[r²SCAN+rVV10//rev-vdW-DF2] the reaction HCOOH* → HCOO* + H* on Rh(111) precovered with 1.3 hfac per nm², 1.57 nm² cell, hfac: hexafluoroacetylacetonate (remark: the same calculation in rev-vdW-DF2 missed its lab check on clean surfaces' barriers; any barrier to entering the layer is left out; the slab's lower magnetic state isn't used): energy of the transition state relative to the gas-phase reactant = -0.65 eV
[ωB97M-V//ωB97X-D3(BJ)] gas-phase N2H4 activation by Ru(CH2CHCH2)2 through oxidative addition to yield Ru(CH2CHCH2)2(NH2)2 (remark: this method missed its lab check on transition metals' reaction enthalpies): reaction enthalpy at 298 K = -160.7 kJ/mol, Gibbs energy of reaction at 100 °C and 1 bar = -90.6 kJ/mol, Gibbs energy of reaction at 200 °C and 1 bar = -72.4 kJ/mol, Gibbs energy of reaction at 300 °C and 1 bar = -54.6 kJ/mol, Gibbs energy of reaction at 400 °C and 1 bar = -37.2 kJ/mol
[rev-vdW-DF2] transition state for O diffusion into Ru(0001), 15.7 atoms of O per nm² adsorbed (9 per cell), weakest-bound atom between its most favourable site at most 2.15 Å below the surface and its most favourable site 2.15–4.3 Å below, the others remaining on the surface: largest displacement of a host atom (in the cell, from all its O atoms together) = 0.44 Å, strain energy of the host lattice (in the cell, from all its O atoms together) = 4.17 eV
[r²SCAN ΔSCF] a-InGaZnO (In:Ga:Zn = 2:1:1), O atom (neighbours Ga at 1.80 Å (which has 4 O), Ga at 1.89 Å (5 O), In at 2.13 Å (6 O); 3.46 Å from the defect) at an O vacancy holding one H (charge +1; as H on metal; the missing O was bonded to 1 In, 2 Ga and 1 Zn; nearest metals Ga at 1.8 Å, Zn at 1.8 Å, In at 2.2 Å, Ga at 2.9 Å and In at 3.7 Å) (remark: not checked against measurements; a learned potential made the glass; without the cell's charged background, about 0.2 eV higher per unit of positive charge): core-level O 1s binding-energy shift (relative to its element's mean in the defect-free film) = -0.28 eV